Compound; Case; Theory; Remark; Result
baddeleyite-type hafnium oxide; Sr-on-Hf substitution next to a C-on-O substitution (SrHf–CO), q = -2, 3-fold coordinated O site, host O–Hf bond lengths 2.04–2.14 Å; DFT (r2SCAN); -; "average partial charge from Bader analysis of 2 oxygen atoms 3.0 Å away from the defect center -1.33 e; average partial charge from Bader analysis of 2 oxygen atoms 3.1 Å away from the defect center -1.34 e; Bader atomic charge at a single Hf site (distance to defect centre: 3.4 Å) 2.58 e; Bader atomic charge at a single O site (distance to defect centre: 3.5 Å) -1.36 e; average partial charge from Bader analysis of 2 oxygen atoms 3.9 Å away from the defect center -1.35 e"
hydroxyl-terminated α-Al2O3(0001) at a bridging OH coverage of 15.3 nm⁻²; "surface O atom (bonded to H and 2 Al, and to Al of the adsorbate; donating 2 H bonds to O; 0.1 Å above the adsorbate-free surface's top heavy atom) beside the adsorbed product of the step O-AlEt2* + O3 → O-AlEt(CH2CH2-OOOH)* (earlier: AlEt3 monomer binds at O-H and loses Et as C2H6), 0.73 nm⁻² coverage"; r²SCAN on r²SCAN+rVV10 geometries; the product may have lower forms; "Q_Bader of O (ground state) -1.55 e; Bader charge on core-ionised O, counting the hole's positive charge -0.96 e"